Q: What does r²SCANh give for LiAg$_{7}$Zn$_{16}$Al$_{8}$O$_{32}$ [No. 121]?
A: The theoretical energy band gap is 1.75 eV.

Q: What does r²SCAN+rVV10 give for PtBrCl [R-3m]?
A: The formation energy from the elements is -0.42 eV atom⁻¹.

Q: What does DFT-r2SCAN give for HfTaGaC [P-3m1]?
A: The relative area of the {0001} form in the equilibrium morphology is 11.3 %.

Task: estimate the the study of doping limits (r²SCAN+rVV10, against HSE06's band edges) result for Ag$_{2}$InBS$_{4}$ [No. 82].
Answer: CBM energy minus n-type Fermi-level pinning energy 0.88 eV and p-type doping limit above the VBM 0.08 eV

Task: estimate the DFT-r2SCAN result for the PuPd$_{8}$ (101) surface [No. 139].
Answer: surface formation energy 1.63 J/m²

Task: estimate the r²SCAN+rVV10 result for stannite Cu2ZnGeS4.
Answer: magnetic moment 0.00 μ_B/atom

Q: What does r²SCAN+rVV10 give for the (102) surface of Pt2SeS [P-4m2] (remark: may be polar)?
A: The surface formation energy is 1.15 J/m².

Q: What does DFT-r2SCAN give for the (100) surface of Rh16TaW7O48 [Fmmm]?
A: The surface formation energy is 1.38 J/m².